Task: estimate the SOGGA result for the (110) surface of Ti5Ni3 (space group P4/mmm) (10.5 Å film) (remark: doubtful: it includes the strain energy of another functional's geometry).
Answer: surface energy 2.2 J m-2

Task: estimate the OFR2 result for Zr3NiCu2Al3 (space group P31m, No. 157).
Answer: DOS within ~0.4 eV of EF 0.567 states/eV per atom

Q: What does r²SCAN give for Mg on the Ni site in 2H-BaNiO3 (space group P63/mmc, No. 194) (1 in 6)?
A: The substitution energy E_sub is -0.1 eV.

Q: What does GGA-PBEsol give for Fe substituting for Cu in Ba2RhCu2 (space group R-3m) (1 in 14)?
A: The substitution energy E_sub is 0.5 eV.